Compound & Case & Functional & Remark & Result \\
\hline
neutral Co atom interacting with a neutral Au atom in vacuum & lowest electronic state found, relative to the separate atoms & scalar-relativistic ωB97M-V & not checked against measurements & energy relative to the separated atoms at R = 0.8 Å 436.8 eV; energy relative to the separated atoms at R = 0.9 Å 261.6 eV; energy relative to the separated atoms at R = 1 Å 161.9 eV; energy relative to the separated atoms at R = 1.1 Å 102.3 eV; energy relative to the separated atoms at R = 1.2 Å 65.45 eV; energy relative to the separated atoms at R = 1.3 Å 42.02 eV \\
Si on the Al sublattice at the Σ7 (321)[$\bar{1}$11] symmetric tilt GB of CsCl-ordered NiAl & substituting on the most compressed Al site, one solute atom per 0.92 nm² & r2SCAN meta-GGA & not checked against measurements & solute binding energy relative to a substitutional site in bulk NiAl, negative if bound -0.53 eV \\
the gas-phase ion-pair formation e⁻ + MoCl2I → MoCl2⁺ + I⁻ + e⁻ & - & PBE0-D3(BJ)//ωB97X-D3(BJ) & not checked against measurements & thermodynamic threshold (T = 0 K) 8.34 eV \\
Ruddlesden-Popper Sr2SnO4 & stress-free, space group P42/ncm, the ideal Ruddlesden-Popper cell's axes a ≤ b & DFT-LDA & the same calculation in PBEsol on the r2SCAN+rVV10 structure missed its lab check & electronic contribution to the permittivity along a 3.96; ε$_{∞}$ along b 3.96; c-axis electronic dielectric constant 3.96 \\